{"compound": "C6H5BrN2", "space_group": "P-1, no. 2", "system": "at 4 GPa", "method": "HSE06+D3", "remark": "doubtful", "CBM effective mass [m0]": 1.67}
{"compound": "C3Se8", "space_group": "P-1, no. 2", "system": "at 1 GPa", "method": "r²SCAN+D3(BJ)", "CBM effective mass [m0]": 1.42}
{"compound": "tetrabromogermane", "space_group": "I-42m, no. 121", "system": "at 1.5 GPa", "method": "r²SCAN+D3(BJ)-ATM", "CBM effective mass [m0]": 1.04}
{"compound": "KCO2H", "space_group": "Cmcm, no. 63", "system": "+2% biaxial strain in the (100) plane, other dimensions held", "method": "r2SCAN meta-GGA", "CBM effective mass [m0]": 1.94}
{"compound": "demicheleite-(Cl) (BiSCl)", "space_group": "Pnma", "method": "r²SCAN+D4", "CBM effective mass [m0]": 0.65}
{"compound": "TiSrAs2O8", "space_group": "C2/c, no. 15", "method": "r2SCAN meta-GGA", "remark": "doubtful", "CBM effective mass [m0]": 1.54}
{"compound": "AgK5O2Te", "space_group": "P4/mmm, no. 123", "method": "HSE06 hybrid DFT", "remark": "doubtful", "CBM effective mass [m0]": 0.60}
{"compound": "Al3ScN4", "space_group": "R3m, no. 160", "system": "-0.75% biaxial strain in the (11-20) plane", "method": "r2SCAN meta-GGA", "remark": "doubtful", "CBM effective mass [m0]": 1.22}
{"compound": "Al2Ga2Sc3N7", "space_group": "R3m, no. 160", "method": "DFT (PBEsol)", "CBM effective mass [m0]": 0.38}
{"compound": "Al2InAs3", "space_group": "Imm2, no. 44", "system": "+1% uniaxial strain along [001]", "method": "DFT-LDA", "CBM effective mass [m0]": 0.07}
{"compound": "disodium selenide", "space_group": "Pn-3m, no. 224", "method": "r2SCAN meta-GGA", "CBM effective mass [m0]": 0.33}
{"compound": "Cs3KRb2O6", "space_group": "Imm2", "system": "+1.2% biaxial strain in the (001) plane", "method": "DFT (PBEsol)", "CBM effective mass [m0]": 0.60}
{"compound": "AuCuBa4Sb2", "space_group": "P4/mmm, no. 123", "system": "on the lattice of Ba4CuAuAs2", "method": "DFT-LDA", "remark": "doubtful: the gap is so narrow that the bands may be inverted", "CBM effective mass [m0]": 0.13}
{"compound": "anhydrous magnesium chloride", "system": "sheet, +0.5% biaxial strain in its plane", "method": "r2SCAN meta-GGA", "CBM effective mass [m0]": 0.40}
{"compound": "Bi2NaLiTe4", "space_group": "P2/m, no. 10", "method": "DFT (PBEsol)", "CBM effective mass [m0]": 0.14}
{"compound": "WV2HfO10", "space_group": "P4, no. 75", "method": "DFT (PBEsol)", "remark": "doubtful", "CBM effective mass [m0]": 1.00}